{"compound": "reaction Nb(N(CH₃)₂)5(g) + SiH₄(g) → Nb(N(CH₃)₂)4(SiH₃)(g) + HN(CH₃)₂(g)", "method": "ωB97X-D3(BJ)", "d(Nb–Si) of the new bond in the first product [Å]": 2.62, "Mayer bond order (MBO) of the newly formed Nb–Si bond in the first product": 0.95, "Hirshfeld charge q(Nb) in the first product [e]": 0.73, "newly formed H–N bond distance in product 2 [Å]": 1.01, "Mayer bond index for the H-N bond formed in the second product": 0.98}
{"compound": "gaseous Nb(SiH3)F4⁺", "system": "doublet, rearranged, cation of: tetrafluoro(silyl)niobium", "method": "ωB97X-D3(BJ)", "r(Nb-Si) [Å]": 3.799, "shortest Nb–F interatomic distance [Å]": 1.821}
{"compound": "silyl-transfer reaction NbF₅ + SiH₄ → Nb(SiH₃)F₄ + HF in the gas phase", "method": "ωB97X-D3(BJ)", "d(Nb–Si) of the new bond in the first product [Å]": 2.61, "Mayer bond order (MBO) of the newly formed Nb–Si bond in the first product": 0.98, "Hirshfeld charge q(Nb) in the first product [e]": 0.95, "newly formed H–F bond distance in product 2 [Å]": 0.93, "Mayer bond index for the H-F bond formed in the second product": 0.97}
{"compound": "silyl-transfer reaction NbBr₅ + Si₂H₆ → Nb(SiH₃)Br₄ + SiH₃Br in the gas phase", "method": "ωB97X-D3(BJ)", "d(Nb–Si) of the new bond in the first product [Å]": 2.60, "Mayer bond order (MBO) of the newly formed Nb–Si bond in the first product": 0.94, "Hirshfeld charge q(Nb) in the first product [e]": 0.53, "newly formed Si–Br bond distance in product 2 [Å]": 2.21, "Mayer bond index for the Si-Br bond formed in the second product": 1.13, "Hirshfeld charge on Si in the second product [e]": 0.31}